At the GGA-PBEsol level, potassium indium selenide (KInSe2) [I-42d, No. 122] shows a volumetric mass density of 4.078 g cm⁻³, an average nearest-neighbor distance of 2.746 angstrom, an a of 7.506 angstrom, a unit-cell parameter c of 9.016 angstrom and an avg. NN distance at the K site (4 neighbors) of 3.236 angstrom.

At the PBE+D3(BJ) level, zirconium hafnium sulfide (ZrHfS4) [P-6m2, No. 187] shows a volumetric mass density of 5.129 g cm⁻³, an average nearest-neighbor distance of 2.567 angstrom, an a of 3.523 angstrom, a unit-cell parameter c of 11.99 angstrom and an avg. NN distance at the Hf site (6 neighbors) of 2.564 angstrom.